DFT results

an O vacancy with added H near the interface of amorphous Al2O3 on amorphous InGaZn4O7, 0.7 Å into the amorphous Al2O3 from interface 1 by HSE06 (remark: one site in one model; shallow levels aren't counted; the passivant doesn't stay bonded at the defect; includes a wider rearrangement of the stack; its depth differs with its charge) -> stable charge across the gap of amorphous InGaZn4O7 3 e